Crystal; Case; Theory; Remark; Gibbs energy change from the separated reactants to the first intermediate (adduct) at 25 °C [kJ mol⁻¹]
H3O⁺-promoted Si–O hydrolysis of the PSG cluster model SiF3-OPO(OH)2 in water; associative attack at 1 molar etchant, with 3 more water molecules included explicitly; ωB97M-V/SMD//B3LYP-D4; "this method missed its lab check; probably too high, as the hydronium must stay beside the bond"; 6.5